Simulation summary

Lu1 O1 Se2 Te1 (P4/nmm, no. 129) by hybrid DFT (HSE06) => near-Fermi-level density of states (DOS, window half-width ≈ 0.2 eV) 0.105 states/eV per atom
ordered RhAl0.625Ga0.375 (R3, no. 146) by DFT-PBEsol (remark: without LO-TO splitting) => highest optical phonon frequency at Γ 372 cm-1